compound  symmetry  system  method  remark  result
electron-induced dipolar dissociation of gaseous Ta(O)H into O⁻ and TaH⁺  -  -  ωB97M-V//ωB97X-D3(BJ)  not checked against measurements; a ground state's spin is unsure  thermochemical threshold energy at 0 K 13.66 eV
amorphous Al2O3 with 7.2 OH per nm²  -  dicarbonyl(methylcyclopentadienyl)(nitrosyl)molybdenum adsorbed on a full inhibitor layer of (dimethylamino)trimethylsilane (bound by SiMe3(NMe2) + H* → SiC3H9* + C2H7N; 2.7 per nm²), less one molecule per cell,, 1.11 nm² cell  optB88-vdW//r²SCAN+rVV10  not checked against measurements; one patch of a glass that a learned potential made; the slab has a lower form  molecular adsorption energy (negative if bound) -1.03 eV
amorphous GaZnO_x (Ga/Zn = 1/1)  -  O atom (bonded to 2 Ga and 2 Zn; 3.66 Å from the defect) at interstitial H (charge +1; as a hydroxyl; nearest metals Ga at 2.2 Å, Zn at 2.4 Å, Zn at 2.5 Å, Zn at 2.6 Å and Ga at 2.7 Å)  r²SCAN  such values missed their lab check; a learned potential made the glass  quadrupole coupling C_Q of ¹⁷O 3.30 MHz; field-gradient asymmetry η 0.80
hydrogenated amorphous silicon nitride (SiN:H) with 20% H (modelled as Si44N62H26)  -  reaction Si-H + CH3OH → Si-OCH3 + H2 of one molecule with one Si-H bond, at one 1.47 Å bond picked as typical, with the attacked Si bonded to H at 1.47, N at 1.70, N at 1.73 and N at 1.78 Å, and the leaving H to 1 Si, in the product  r²SCAN+rVV10  the glass is a bond-switching model  Bader charge of the attacked Si 3.14 e; Bader charge of the molecule's O -1.44 e
amorphous InZnO_x (In/Zn = 1/1)  -  In atom (bonded to 4 O; to 5 O without the defect; 2.71 Å from the defect) at an O vacancy (charge +2; the missing O was bonded to 4 In; nearest metals In at 1.8 Å, In at 2.3 Å, In at 2.7 Å, In at 2.7 Å and In at 3.4 Å)  r²SCAN  such values missed their lab check, which had only other elements; a learned potential made the glass; the structure isn't a minimum in HSE06; includes a lasting rearrangement of the glass  quadrupole coupling C_Q of ¹¹⁵In -154 MHz; field-gradient asymmetry η 0.60
solid Ga(C7H13N2)(Me)2 (C7H13N2 has SMILES CN=C(C)C=C(C)[N-]C)  -  molecular crystal, space group Pmmn, 2 formula units per primitive cell, hypothetical packing copied from the Al analogue  rev-vdW-DF2  this method missed its lab check on differences between like compounds  change in zero-point energy on sublimation -4.2 kJ/mol
unpassivated clean GaSb(110) surface  -  reaction Bi (adatom) + Sb (top layer) → Bi (top layer) + Sb (adatom) (an adatom's exchange into the top layer), 1.58 nm² slab cell  transition-state theory on RPBE//r²SCAN+rVV10  not checked against measurements  log10 of the rate constant of crossing the barrier in s⁻¹ (400 °C) 6.1; log10 of the rate constant of crossing the barrier in s⁻¹ (550 °C) 7.3; log10 of the rate constant of crossing the barrier in s⁻¹ (700 °C) 8.1
intermediate of the gas-phase ligand exchange NiCp2 + AlH3 → NiHCp + AlH2Cp  -  spin triplet, original bonds retained alongside the new ones  r²SCAN-D4//ωB97X-D3(BJ)  not checked against measurements  enthalpy at 298 K relative to the separated reactants -67.0 kJ/mol
surface-hydroxylated m-HfO2(-111) (2.3 OH_t and 2.3 OH_br per nm²)  -  surface Hf atom (bonded to 6 O, and to F of the adsorbate; 1.9 Å below the adsorbate-free surface's top heavy atom) beside intact adsorbed hexafluorobutadiene, adsorbed at a surface density of 0.76 × 10¹⁴ per cm²  r²SCAN ΔSCF on r²SCAN+rVV10 geometries  its lab check passed, but had no case like this; a bond of the surface opens; less sure for a transition metal in a compound  core-level Hf 4f7/2 binding-energy shift (relative to the substrate's own line) 0.18 eV; initial-state part of the Hf 4f7/2 shift (relative to the substrate's own line) 0.11 eV; final-state (screening) part of the Hf 4f7/2 shift (relative to the substrate's own line) 0.07 eV
gaseous ZnCl2(NH3)  -  name: amminedichlorozinc  ωB97M-V//ωB97X-D3(BJ)  -  Cl 3p share of the orbital emptied by vertical ionization 91 %; root-mean-square radius of the orbital emptied by vertical ionization 1.8 Å
a-InGaZnO4 (cooling rate 3 K/ps)  -  O atom (of a hydroxyl; neighbours Zn at 2.04 Å (which has 5 O), Ga at 2.06 Å (5 O), Zn at 2.15 Å (6 O); H at 0.972 Å; 0.97 Å from the defect) at interstitial H (charge -1; as a hydroxyl; nearest metals Zn at 2.5 Å, Zn at 2.6 Å, Ga at 2.7 Å, Zn at 2.8 Å and Ga at 3.2 Å)  r²SCAN ΔSCF  a learned potential made the glass; metals trap two of the electrons, and in HSE06 such forms are almost never as stable as charge +1; includes a lasting rearrangement of the glass; without the cell's charged background, about 0.2 eV higher per unit of positive charge  core-level O 1s binding-energy shift (relative to its element's mean in the defect-free film) 1.23 eV
4H-SiC  #186  point defect Co_Si, lowest formation energy configuration for each q  HSE06  the spin is unsure; not checked against measurements  lowest principal value of the elastic dipole (positive if it expands the crystal) (charge -1, Fermi level at the valence band top) 3.1 eV; middle principal value of the elastic dipole (positive if it expands the crystal) (charge -1, Fermi level at the valence band top) 4.9 eV; highest principal value of the elastic dipole (positive if it expands the crystal) (charge -1, Fermi level at the valence band top) 8.5 eV